DFT-PBEsol gives the (0 0 1) face of orthorhombic YLaO3 (Pnma) (thickness t = 11.7 Å) a surface energy σ of 1.15 J m⁻². optB88-vdW predicts that the (11-20) face of hafnium nitride Hf3N4 (R-3m) (thickness t = 8.5 Å) (remark: doubtful: it includes the strain energy of another functional's geometry) has a surface energy σ of 2.47 J m⁻².